crystal; system; theory; remark; result
substitutional Sb on the Ti site 1.0 Å below the Si-terminated C49-TiSi2(021) surface; lattice parameters a < c < b, relaxed Sb sits off-site; RPBE on rescaled rev-vdW-DF2 geometries; "the same calculation in rev-vdW-DF2 missed its lab check on pure metals; the real surface would probably be partly covered by its own adatoms; metastable, as the impurity lies lower away from the site; reference state: metastable, as a structure with a displaced host atom lies over 1 eV lower"; E_segr from a like site at 4.5 Å depth to this site (negative if exothermic) -3.20 eV
single Fe adatom at a close-packed step of Ir(100); -; transition-state theory on PBEsol with r²SCAN+rVV10's prefactor; the same calculation in r2SCAN+rVV10 missed its lab check on barriers; "single-path hop rate of a step-attached adatom along the step foot at 25 °C 0.020 s⁻¹; single-path hop rate of a step-attached adatom along the step foot at 100 °C 17 s⁻¹; single-path hop rate of a step-attached adatom along the step foot at 250 °C 35000 s⁻¹; single-path hop rate of a step-attached adatom along the step foot at 400 °C 2.5e+06 s⁻¹"
Si(OH)3-NHSiH3 + H3O⁺ acid hydrolysis reaction in water (Si–N cleavage, silicon nitride cluster model); plus 6 explicit H2O, etchant conc. 1 M, proceeding associatively; ωB97M-V/SMD//B3LYP-D4; this method missed its lab check; "complexation free energy at 25 °C (reactant complex minus separated reactants) 14.5 kJ mol⁻¹; G_rel of the 1st TS (forming Si–O bond, 25 °C, zero at separated reactants) 34.4 kJ mol⁻¹; ΔG(INT) vs. separated reactants (adduct, 25 °C) 14.0 kJ mol⁻¹; G_rel of transition state 2 (H transfer and Si–N bond rupture, 25 °C, zero at the isolated reactants) 32.2 kJ mol⁻¹; Gibbs energy ΔG of the post-reactive complex relative to the reactants at infinite separation (25 °C) -39.0 kJ mol⁻¹"
amorphous In-Zn mixed oxide with a molar In-to-Zn ratio of 1:1; Zn atom (bonded to 4 O at 1.94 to 2.02 Å), quenched, defect-free, sample ID 7; r²SCAN with semicore states; "such values missed their lab check; a learned potential made the glass"; ⁶⁷Zn quadrupole coupling constant (C_Q) 29.7 MHz